We ran DD-RSH-CAM on a neutral In vacancy (next to 1 In and 3 Te) in ordered In₀.₅Ga₀.₅S₀.₅Te₀.₅ [Pm, no. 6] (32-atom supercell) and found that its computed gap between filled and empty levels is 0.000 eV and its largest spin moment on one atom is 0.162 μB.
When Co incorporated on the Si sublattice in ordered Sn₀.₂₅Si₀.₂₅Ge₀.₅ [Amm2, no. 38] (1/8 substitution) is calculated with r2SCAN+rVV10, the computed gap between filled and empty levels is 0.000 eV.
When Si incorporated on the Ga sublattice (site 5 of 6) in Ga₆NP₃As₂ [Pm, no. 6] (1/12 substitution) is calculated with HSE06 hybrid DFT, the computed gap between filled and empty levels is 0.000 eV.
We ran HSE06 hybrid DFT on a neutral native Sn interstitial in SnGe₅Se₃Te₃ [Cm, no. 8] (36-atom supercell) (remark: doubtful: a label or description may not fit the structure that was computed) and found that its computed gap between filled and empty levels is 0.000 eV.
When Ge substituting for Ag (4-fold site) in Ag6SiSO8 [I41/amd] (1 in 12) is calculated with HSE06 hybrid DFT, the computed gap between filled and empty levels is 0.000 eV.
When Al substituting for Hg in Ag2HgGeS2Se2 [C2] (1 in 4) is calculated with GGA-PBEsol, the computed gap between filled and empty levels is 0.000 eV.
We ran DD-RSH-CAM on a neutral O vacancy (3-fold site) in UCdO₄ [Cmmm, no. 65] (24-atom supercell) and found that its computed gap between filled and empty levels is 3.296 eV, its net spin moment of the cell is 2 μB and its largest spin moment on one atom is 0.841 μB.
We ran DD-RSH-CAM on a neutral Cu interstitial in K3InCl6 [R-3] (30-atom cell) and found that its computed gap between filled and empty levels is 3.270 eV, its net spin moment of the cell is 1 μB and its largest spin moment on one atom is 0.270 μB.
When InGa₄Te₇ [Pmn2₁, no. 31] is calculated with HSE06 hybrid DFT (remark: doubtful: a missing or small moment may come from starting with too little spin, or none), the computed gap between filled and empty levels is 0.000 eV.
When P incorporated on the O sublattice in lithium oxide [Pnma, no. 62] (x_P = 25%) is calculated with GGA-PBEsol, the computed gap between filled and empty levels is 0.000 eV.
When PbSn₅Se₆ [C2/m, no. 12] is calculated with HSE06 hybrid DFT (remark: doubtful: the cell's symmetry or starting geometry may have kept it from a lower structure), the computed gap between filled and empty levels is 0.033 eV.
We ran MS1 on a neutral As vacancy (next to 3 Sc and 3 Y) in Y₅Sc₃As₈ [R3̄m, no. 166] (32-atom supercell) and found that its computed gap between filled and empty levels is 0.000 eV.
When In4AlAsSb4 [Imm2] is calculated with SOGGA11, the computed gap between filled and empty levels is 0.185 eV.
When a neutral In vacancy (site 1 of 5) in In₅GaPSb₅ [Cm, no. 8] (36-atom supercell) is calculated with GGA-PBEsol, the computed gap between filled and empty levels is 0.000 eV.
We ran HSE03 on neutral Sn on the Ge site (next to 1 Si and 3 Sn) in ordered Si₀.₅Ge₀.₂₅Sn₀.₂₅ [P3m1, no. 156] (36-atom supercell) and found that its computed gap between filled and empty levels is 0.040 eV.
When a neutral Ga-on-Al antisite (site 2 of 2) in Ga6Al2P5Sb3 [R3m] (48-atom cell) is calculated with optB88-vdW, the computed gap between filled and empty levels is 0.000 eV.
When neutral Hg on the Te site (site 1 of 6) in ordered Mg₀.₂₅Cd₀.₆₂₅Hg₀.₁₂₅Te [Cm, no. 8] (32-atom supercell) is calculated with GGA-PBEsol (remark: doubtful), the computed gap between filled and empty levels is 0.065 eV.
When Ga substituting for Pd in BaPdCl4 [Pbcn] (1 in 4) is calculated with HSE06 hybrid DFT, the computed gap between filled and empty levels is 1.639 eV, the net spin moment of the cell is 1 μB and the largest spin moment on one atom is 0.752 μB.
We ran HSE06 hybrid DFT on a neutral H interstitial defect in Ag₂Te₂Se [P1̄, no. 2] (30-atom supercell) and found that its computed gap between filled and empty levels is 0.000 eV.
We ran DFT-LDA on Hg incorporated on the Ag sublattice in Ag₂CdSiSe₄ [I4̄2m, no. 121] (1/8 substitution) and found that its computed gap between filled and empty levels is 0.000 eV.
We ran DSH on Bi incorporated on the Zn sublattice (6-fold site) in ordered inverse spinel zinc orthotitanate (1/8 substitution) and found that its computed gap between filled and empty levels is 2.259 eV, its net spin moment of the cell is 1 μB and its largest spin moment on one atom is 0.729 μB.
We ran GGA-PBEsol on Li substituting for Cd in CdSe [Fm-3m] (6.25% Li) and found that its computed gap between filled and empty levels is 0.000 eV.
When Bi incorporated on the Al sublattice in Al₆Ge₅ [R3̄c, no. 167] (1/24 substitution) is calculated with HSE06 hybrid DFT, the computed gap between filled and empty levels is 0.144 eV.
When Ba₂UMnO₆ [Fm3̄m, no. 225] is calculated with HSE06 hybrid DFT, the computed gap between filled and empty levels is 1.805 eV and the largest spin moment on one atom is 4.447 μB.